compound, space group, system, theory, remark, result
Ta3NbSn2O12, "P1, triclinic", -, hybrid DFT (HSE06), -, "energy of mixing ΔE_mix (reference states: Ta2SnO6 and Nb2SnO6, both in space group C2/c) -0.052 meV per atom"
Hf3Co, "Cmcm, orthorhombic", "neutral missing Hf atom (15-fold site), 24-site supercell", r2SCAN+rVV10, -, density of states within about 0.4 eV of the Fermi energy 1.030 states/eV per atom
Rb2AuCl, "R-3m, rhombohedral", "neutral missing Cl atom, 28-site supercell", HLE17, doubtful, net spin magnetic moment per cell 1 Bohr magnetons
IrCu, "P4/nmm, tetragonal", "(101) surface plane, 10.1 Å slab", DFT-PBEsol, -, density of states within about 0.2 eV of the Fermi energy 0.988 states/eV per atom
Rh2NiAl3, "P4/mmm, tetragonal", -, hybrid DFT (HSE06), -, calculated band gap 0.00 eV
Ti3VN4, "Cmmm, orthorhombic", "Mo substituting for vanadium, 1 of 4 replaced", DFT-PBEsol, -, density of states within about 0.4 eV of the Fermi energy 0.470 states/eV per atom
La2Rh2Pd, "P4/mbm, tetragonal", "(100) surface plane, 7.4 Å slab", r2SCAN+SOC, -, E_vac − EF 2.69 eV
GdNbO4, "C2/c, monoclinic", "Ag substituting for Nb, 1 of 4 replaced", TASK, -, net spin magnetic moment per cell 28 Bohr magnetons; largest single-site spin moment (m_max) 6.747 Bohr magnetons